First-principles data

When the (11-20) surface of GaAl2P3 [P3m1, no. 156] (t_film = 7.8 Å) is calculated with HSE06@PBE, the calculated band-gap energy is 2.10 eV.